a-InGaZnO4, O atom (bonded to 1 In, 1 Ga and 2 Zn; 2.82 Å from the defect) at an O vacancy (charge +2; the missing O was bonded to 2 In and 2 Ga; nearest metals Ga at 2.2 Å, In at 2.3 Å, Ga at 2.3 Å, In at 2.7 Å and Zn at 3.0 Å)
functional: HSE06 on r²SCAN geometries
remark: such values missed their lab check; a learned potential made the glass; includes a lasting rearrangement of the glass
nuclear quadrupole coupling constant C_Q of ¹⁷O: 2.18 MHz